formula	symmetry	case	functional	remark	result
NbSbO5	P4/nmm	constrained to the NbVO5 lattice	sX-LDA	-	computed lowest direct band-gap energy E_dir 4.181 eV
α-AgAlO2	-	+0.75% strain applied along the [11-20] axis	PBEsol	-	median of the energy distribution of optical transitions 4.843 eV; elastic strain energy 0.453 meV per atom; stress along the uniaxial loading direction (positive for tension) 2.001 GPa
Nb2Ir3	I4/mmm	-	PBEsol	-	average volume per atom 15.8 A^3/atom
Fe5Pt4Ni	P4/mmm	-	PBEsol	-	lowest ω_opt(Γ) (< 0 if imaginary) 48.10 1/cm
MnFe6Co	P4/mmm	-1.5% uniaxial strain along [001]	MEAM (force field)	-	average volume per atom 11.7 A^3/atom
Sr2ZnAsSb	Cmc2_1	-	HSE06	-	computed lowest direct band-gap energy E_dir 1.423 eV
Au5Zn4Ge	P4/mmm	-	HSE06	without LO-TO splitting	maximum zone-center phonon frequency (no LO-TO splitting) 158 1/cm
Ti5Si	R32	at 7.5 GPa	v2-sregTM	-	computed band gap 0.00 eV